Simulation summary

Co<sub>Hf</sub> in hafnium(IV) silicate [I4<sub>1</sub>/amd] (charge -2, spin 3/2, about Cs symmetry, nucleus: O with 1 Si at 1.60 Å and 1 Hf at 2.03 Å, 2.33 Å from the atom with the most spin, mean of 2 alike) was studied in DD-PBE0 on HSE06 geometries, where its Fermi contact hyperfine coupling a<sub>iso</sub> of ¹⁷O equals -5.84 MHz, its axial component of the ¹⁷O hyperfine tensor, (A∥ − A<sub>iso</sub>)/2 equals -1.80 MHz, its ¹⁷O nuclear quadrupole coupling e²Qq/h equals -3.39 MHz and its net spin within the atom's Voronoi cell equals 0.021 electrons.
Rh<sub>Hf</sub> in baddeleyite-type hafnium(IV) oxide (charge +2, spin 3/2, about C1 symmetry, nucleus: O with 1 Rh at 1.90 Å and 2 Hf at 2.11 to 2.17 Å, 1.9 Å from the atom with the most spin) was studied in PBEsol on HSE06 geometries (remark: a lower, rearranged state exists), where its Fermi contact hyperfine coupling a<sub>iso</sub> of ¹⁷O equals -2.75 MHz, its axial component of the ¹⁷O hyperfine tensor, (A∥ − A<sub>iso</sub>)/2 equals -6.83 MHz, its ¹⁷O nuclear quadrupole coupling e²Qq/h equals -5.38 MHz and its net spin within the atom's Voronoi cell equals 0.181 electrons.
Within DD-PBE0 on HSE06 geometries, Co<sub>Hf</sub> in ordered Hf<sub>0.5</sub>Zr<sub>0.5</sub>O<sub>2</sub> [Pc] (polar orthorhombic phase, Hf and Zr in alternate (001) planes, charge 0, spin 5/2, about C1 symmetry, nucleus: O with 1 Co at 2.00 Å, 1 Hf at 2.35 Å and 1 Zr at 2.37 Å, 2.0 Å from the atom with the most spin) (remark: a lower, rearranged state exists) is found to have a Fermi contact hyperfine coupling a<sub>iso</sub> of ¹⁷O of -19.2 MHz, an axial component of the ¹⁷O hyperfine tensor, (A∥ − A<sub>iso</sub>)/2 of -22.7 MHz, a ¹⁷O nuclear quadrupole coupling e²Qq/h of -12.8 MHz and a net spin within the atom's Voronoi cell of 0.914 electrons.
Within HSE06 hybrid DFT, the C<sub>O</sub>-Y<sub>Al</sub> associate in sapphire (aluminum(III) oxide) (charge +3, spin 1/2, about C1 symmetry, nucleus: O with 3 Al at 1.81 to 1.92 Å and 1 Y at 2.48 Å, 2.6 Å from the atom with the most spin) is found to have a Fermi contact hyperfine coupling a<sub>iso</sub> of ¹⁷O of -7.73 MHz, an axial component of the ¹⁷O hyperfine tensor, (A∥ − A<sub>iso</sub>)/2 of -3.76 MHz, a ¹⁷O nuclear quadrupole coupling e²Qq/h of 2.62 MHz, an EFG asymmetry (V<sub>xx</sub> − V<sub>yy</sub>)/V<sub>zz</sub> of 0.89, a net spin within the atom's Voronoi cell of 0.024 electrons and an integrated s spin density inside the atomic PAW sphere of 0.001 electrons.
Hf on Si's site next to S on O's site in alpha-quartz SiO2 [P3221] (charge -1, spin 1/2, about C1 symmetry, nucleus: O with 2 Si at 1.61 to 1.62 Å, 3.39 Å from the atom with the most spin) was studied in DD-PBE0 on HSE06 geometries (remark: this charge is never the stable one), where its Fermi contact hyperfine coupling a<sub>iso</sub> of ¹⁷O equals -12.1 MHz, its axial component of the ¹⁷O hyperfine tensor, (A∥ − A<sub>iso</sub>)/2 equals -1.12 MHz, its ¹⁷O nuclear quadrupole coupling e²Qq/h equals -5.49 MHz and its net spin within the atom's Voronoi cell equals 0.030 electrons.
Within DD-PBE0 on HSE06 geometries, the N<sub>O</sub>-Zn<sub>Sn</sub> associate in rutile tin(IV) oxide (charge +2, spin 1/2, about C1 symmetry, nucleus: O with 1 N at 1.35 Å and 2 Sn at 2.14 to 2.30 Å, 1.35 Å from the atom with the most spin) is found to have a Fermi contact hyperfine coupling a<sub>iso</sub> of ¹⁷O of -23.4 MHz, an axial component of the ¹⁷O hyperfine tensor, (A∥ − A<sub>iso</sub>)/2 of -32.8 MHz, a ¹⁷O nuclear quadrupole coupling e²Qq/h of -11.3 MHz and a net spin within the atom's Voronoi cell of 0.180 electrons.
Rh<sub>Zr</sub> in monoclinic zirconium(IV) oxide [P2<sub>1</sub>/c] (charge +2, spin 3/2, about C1 symmetry, nucleus: O with 1 Rh at 2.13 Å and 3 Zr at 2.20 to 2.50 Å, 2.13 Å from the atom with the most spin) was studied in HSE06 hybrid DFT (remark: a lower, rearranged state exists), where its Fermi contact hyperfine coupling a<sub>iso</sub> of ¹⁷O equals -4.11 MHz, its axial component of the ¹⁷O hyperfine tensor, (A∥ − A<sub>iso</sub>)/2 equals -2.11 MHz, its ¹⁷O nuclear quadrupole coupling e²Qq/h equals -4.48 MHz, its EFG asymmetry (V<sub>xx</sub> − V<sub>yy</sub>)/V<sub>zz</sub> equals 0.25, its net spin within the atom's Voronoi cell equals 0.056 electrons and its integrated s spin density inside the atomic PAW sphere equals 0.002 electrons.
Ca<sub>Ga</sub> in beta-gallium sesquioxide (charge +1, spin 1, on the Ga site with 6 O at a mean 2.00 Å, about C1 symmetry, nucleus: O with 3 Ga at 1.84 to 1.98 Å, 2.73 Å from the atom with the most spin) was studied in HSE06 hybrid DFT, where its Fermi contact hyperfine coupling a<sub>iso</sub> of ¹⁷O equals -9.55 MHz, its axial component of the ¹⁷O hyperfine tensor, (A∥ − A<sub>iso</sub>)/2 equals -7.87 MHz, its ¹⁷O nuclear quadrupole coupling e²Qq/h equals 3.75 MHz, its EFG asymmetry (V<sub>xx</sub> − V<sub>yy</sub>)/V<sub>zz</sub> equals 0.54, its net spin within the atom's Voronoi cell equals 0.089 electrons and its integrated s spin density inside the atomic PAW sphere equals 0.003 electrons.
Re<sub>Mg</sub> in rock-salt magnesium monoxide (charge +2, spin 3/2, about Oh symmetry, nucleus: O with 1 Re at 2.04 Å and 5 Mg at 2.15 to 2.22 Å, 2.04 Å from the atom with the most spin, mean of 6 alike) was studied in DD-PBE0 on HSE06 geometries, where its Fermi contact hyperfine coupling a<sub>iso</sub> of ¹⁷O equals -2.32 MHz, its axial component of the ¹⁷O hyperfine tensor, (A∥ − A<sub>iso</sub>)/2 equals 3.27 MHz, its ¹⁷O nuclear quadrupole coupling e²Qq/h equals -3.16 MHz and its net spin within the atom's Voronoi cell equals 0.113 electrons.